At the rev-vdW-DF2 on r2SCAN+rVV10 geometries level, the reaction Si-O + H2 → Si-H + H-O of one molecule with one Si-O bond in La2Si2O7 with an amorphous structure (at a representative 1.61 Å Si–O bond, with the attacked Si coordinated by 4 O, and the leaving O by 1 Si and 2 La at 100° and 143° to that bond) (remark: barely checked against measurements; a learned potential made the glass; probably about 0.2 eV too low, to judge by coupled cluster on molecules; the search is unsure in glasses with a metal; the attacked bond doesn't fully break) shows an energy of the transition state with respect to the separated reactants (free molecule and glass) of 2.39 eV.

At the r2SCAN on r2SCAN+rVV10 geometries level, the reaction Si-C + CH3OH → Si-OCH3 + H-C of one molecule with one Si-C bond in amorphous SiBCN (hydrogen content 8 at.%, cell composition Si28B24N54C8H10) (minimum encountered when sampling such bonds) (remark: barely checked against measurements; the glass is a bond-switching model; this glass's gap and easiest reactions may be those of defects; probably about 0.2 eV too low, to judge by coupled cluster on molecules; the molecule may have easier ways to react; the attacked bond doesn't fully break) shows an energy of the transition state with respect to the separated reactants (free molecule and glass) of 0.36 eV.

According to r2SCAN+rVV10, the reaction Si-C + CH3OH → Si-OCH3 + H-C of one molecule with one Si-C bond in amorphous SiC:H dielectric whose H atomic fraction is 42% (represented by Si40C44H60) (one representative site: d(Si–C) = 1.89 Å, attacked Si neighbors 4 C, leaving C neighbors 2 H + 2 Si, ∠Si–C–X = 105°, 107°, 115° from this bond) (remark: barely checked against measurements; the glass is a bond-switching model; probably about 0.2 eV too low, to judge by coupled cluster on molecules; the highest of 2 saddles; a higher saddle may lie on the way) has an energy of the transition state with respect to the separated reactants (free molecule and glass) of 3.28 eV and an activation energy relative to the molecule's lowest-energy state next to the bond of 3.19 eV.

At the r2SCAN+rVV10 level, the etch step (*N)(*O)2SiF + HCl(g) → (*N)(*O)SiClF + *OH (HCl breaking the Si-O back bond) on amorphous Si2N2O surface with 1.7 NH2/nm², 3.4 OH/nm² and 3.4 NH/nm² (initial d(Si–F) = 1.59 Å, d(Si–O) = 1.62 and 1.62 Å, d(Si–N) = 1.70 Å at the reacting Si, cleaved bond 1.62 Å, cell area 1.18 nm²) (remark: this method missed its lab check on barriers; its edge-sharing tetrahedra may be unusually reactive; one patch of a glass that a learned potential made; one site of one small amorphous model; the surface is metastable, as it has a lower form) shows a transition-state energy relative to the separated reactants of 0.57 eV and an activation energy of the reverse reaction of 0.43 eV.